The (100) surface of Ir2Rh in I4/mmm (5.4 Å film) was studied in EV93, where its mean density of states in a window of roughly ±0.2 eV centred on E_F equals 1.863 states/eV per atom. A (100)-oriented surface of AgInSn3 intermetallic in C2/m (9.2 Å slab) was studied in LDA (remark: doubtful), where its mean density of states in a window of roughly ±0.2 eV centred on E_F equals 0.433 states/eV per atom. Within PBEsol, a thin (101)-oriented layer of BaPt4Al4 intermetallic (approximately 8 Å thick, indexed in the ordered unit cell, with Ga on the outermost Al sites) is found to have a mean density of states in a window of roughly ±0.2 eV centred on E_F of 0.417 states/eV per atom. Within HSE06, a thin (11-20)-oriented layer of yttrium copper phosphide (YCuP) (approximately 8 Å thick, indexed in the ordered unit cell, with Co on the outermost Cu sites) is found to have a mean density of states in a window of roughly ±0.2 eV centred on E_F of 0.238 states/eV per atom, a spin polarization around the Fermi energy of -31.53 % and a largest atomic spin magnetic moment of 1.694 μ_B. Within r2SCAN, barium iridium arsenide (BaIr2As2) in I4/mmm is found to have a mean density of states in a window of roughly ±0.2 eV centred on E_F of 0.514 states/eV per atom. Within HISS, Al in R-3m is found to have a mean density of states in a window of roughly ±0.2 eV centred on E_F of 0.347 states/eV per atom and a Fermi-surface average of v_F of 14.33 10⁵ m/s. Within r2SCAN, a (100)-oriented surface of RuRh3 intermetallic in I4/mmm (7.5 Å slab) is found to have a mean density of states in a window of roughly ±0.2 eV centred on E_F of 1.731 states/eV per atom. Within HSE06, a (100)-oriented surface of SrAu5Ga intermetallic in I-4m2 (10.7 Å slab) is found to have a mean density of states in a window of roughly ±0.2 eV centred on E_F of 0.248 states/eV per atom. A (100)-oriented surface of NbRuNiAl intermetallic in I-4m2 (6.0 Å slab) was studied in PBEsol, where its mean density of states in a window of roughly ±0.2 eV centred on E_F equals 0.887 states/eV per atom. A (100)-oriented surface of zirconium molybdenum germanide (Zr2MoGe2) in P4/mbm (10.2 Å slab) was studied in HISS+SOC, where its mean density of states in a window of roughly ±0.2 eV centred on E_F equals 0.563 states/eV per atom. Within v2-sregTM, Ti2NbAl3 in P-3m1 is found to have a mean density of states in a window of roughly ±0.2 eV centred on E_F of 0.624 states/eV per atom. Within BEEF-vdW, a thin (110)-oriented layer of Y2NiZn intermetallic (about 10 Å thick, with copper in place of the outermost yttrium) is found to have a mean density of states in a window of roughly ±0.2 eV centred on E_F of 0.544 states/eV per atom. Within LDA, a (10-10)-oriented surface of SrIn5 intermetallic in P6/mmm (9.0 Å slab) is found to have a mean density of states in a window of roughly ±0.2 eV centred on E_F of 0.441 states/eV per atom. A (110)-oriented surface of Y5IrZn4 intermetallic in P4/mmm (4.9 Å slab) was studied in HSE06, where its mean density of states in a window of roughly ±0.2 eV centred on E_F equals 0.839 states/eV per atom. Within LDA, the (110) surface of Ca2YZn3 in P4/mmm (7.6 Å film) (remark: doubtful) is found to have a mean density of states in a window of roughly ±0.2 eV centred on E_F of 1.030 states/eV per atom. Within PBEsol, a (10-11)-oriented surface of gold indium antimonide (Au4In2Sb) in R-3m (9.4 Å slab) is found to have a mean density of states in a window of roughly ±0.2 eV centred on E_F of 0.396 states/eV per atom. YAu2Ga2 intermetallic in I4/mmm was studied in optB86b-vdW, where its mean density of states in a window of roughly ±0.2 eV centred on E_F equals 0.457 states/eV per atom. yttrium vanadium germanide (YVGe) in P4/nmm was studied in PBEsol, where its mean density of states in a window of roughly ±0.2 eV centred on E_F equals 0.731 states/eV per atom, its spin polarization around the Fermi energy equals 19.53 %, its Voigt–Reuss–Hill shear modulus equals 50.35 GPa, its aggregate Young's modulus Y (VRH) equals 130.0 GPa, its c11 equals 139.7 GPa and its c12 equals 111.7 GPa. A (110)-oriented surface of MgY2Sc intermetallic in P4mm (14.9 Å slab) was studied in SCAN+rVV10, where its mean density of states in a window of roughly ±0.2 eV centred on E_F equals 1.562 states/eV per atom. Within r2SCAN, Ni2AgIn2 intermetallic in P-3m1 is found to have a mean density of states in a window of roughly ±0.2 eV centred on E_F of 0.499 states/eV per atom. A (11-20)-oriented surface of AuCu5Sn6 intermetallic in P-31m (7.2 Å slab) was studied in HSE06, where its mean density of states in a window of roughly ±0.2 eV centred on E_F equals 0.417 states/eV per atom. ScZr2Ni2 intermetallic in P4/mbm was studied in PBEsol, where its mean density of states in a window of roughly ±0.2 eV centred on E_F equals 0.976 states/eV per atom, its Voigt–Reuss–Hill shear modulus equals 35.38 GPa, its aggregate Young's modulus Y (VRH) equals 97.01 GPa, its c11 equals 156.4 GPa, its c12 equals 125.7 GPa and its c13 equals 95.40 GPa. A (110)-oriented surface of Ta2MoMn intermetallic in P4/mmm (4.4 Å slab) was studied in PBEsol+SOC, where its mean density of states in a window of roughly ±0.2 eV centred on E_F equals 1.192 states/eV per atom, its largest atomic spin magnetic moment equals 2.357 μ_B and its highest atom-resolved orbital moment m_L in absolute value equals 0.025 μ_B. A (110)-oriented surface of Mg2Y2Cu intermetallic in Ibam (11.5 Å slab) was studied in r2SCAN+D3(BJ)+SOC, where its mean density of states in a window of roughly ±0.2 eV centred on E_F equals 1.009 states/eV per atom.